Mo2Co3Ni3 (P4mm), fixed Fe2Co3Ni3 cell
functional: PBEsol
electronic DOS in a window of about ±0.2 eV centered on the Fermi energy: 1.123 states/eV per atom

GeBiSb3S7 (P3m1)
functional: PBE
remark: doubtful: it includes the strain energy of another functional's geometry
ΔEf: -0.23 eV/atom

Ta2TiVC4 (C2/m), +1% [010] uniaxial strain
functional: PBEsol
volume per atom: 10.2 Å^3/atom

ScInN2 (R-3m), -3% uniaxial strain along [0001]
functional: PBEsol
computed direct band gap: 2.588 eV

BaSrSbCl (P4/mmm), on the lattice of BaSrAsCl
functional: PBEsol
electronic DOS in a window of about ±0.2 eV centered on the Fermi energy: 0.134 states/eV per atom
Hill shear modulus: 20.89 GPa
E_VRH: 54.90 GPa
C11: 73.83 GPa
C12: 54.81 GPa
C13: 10.48 GPa

ordered Zn0.5Hg0.5Cl2 (P-4m2)
functional: HSE06@PBE
computed bandgap: 3.57 eV

ZrSi5Ge5C (Cm)
functional: PBEsol
ΔEf: 0.07 eV/atom

Ta3AlC2 MAX phase, under uniaxial strain of -2.25% in the [0001] direction, other dimensions fixed
functional: r²SCAN
average nearest-neighbor distance ⟨dNN⟩: 2.285 Å
shortest bond length from Al to its first coordination sphere: 2.794 Å
d_max from Al to its first coordination shell: 3.090 Å